Calculated properties

1. a-SiO2 surface, F surface density 4.1 nm⁻², etch step (*O)SiF3 + CF3(g) → *O• + SiF3(CF3)(g) (CF3• breaking the last Si-O back bond, from the Si side; once the site has reacted with 1 HF), at a site where one Si atom starts bonded to F at 1.56, F at 1.56, F at 1.57, O at 1.60 Å, 1.45 nm² cell: r²SCAN+rVV10 (remark: not checked against measurements; one patch of a glass that a learned potential made; one site of one small amorphous model; the surface is metastable, as it has a lower form) initial-state adsorption energy E_ads (negative values indicate binding) -0.38 eV, reaction energy from the separated reactants to the separated products 2.67 eV, ΔE from separated reactants to adsorbed products, prior to desorption 2.32 eV, energy to desorb the gaseous product 0.35 eV